Calculated properties

Within MACE-MPA-0+D3(BJ) (machine-learned potential), SrTe2O6 [R3] is found to have a G_H of 13.52 GPa, a Hill-averaged Young's modulus of 37.31 GPa, a second-order elastic constant C11 of 74.87 GPa, a second-order elastic constant C12 of 62.80 GPa, a second-order elastic constant C13 of 25.62 GPa and a second-order elastic constant C33 of 88.56 GPa. Within PBEsol, CdAg2SiS4 [I-42m] is found to have a reciprocal of the direction-averaged inverse hole effective mass of 0.877 m0, a G_H of 18.32 GPa, a Hill-averaged Young's modulus of 50.48 GPa, a second-order elastic constant C11 of 84.95 GPa, a second-order elastic constant C12 of 61.91 GPa and a second-order elastic constant C13 of 60.40 GPa.